crystal	symmetry	system	functional	magnetization M [μB per atom]
PdCrOSe	Pm	uniaxial strain ε = +1.6% along [001]	DFT-LDA	0.00